Calculated properties

* Li3Bi5P6O24 (P1), element: P, site: P3: BSE on r2SCAN depth of the P K edge's first peak under the conduction band by the Bethe-Salpeter equation -1.7 eV, linear dichroism of the P K edge 0.40 Mb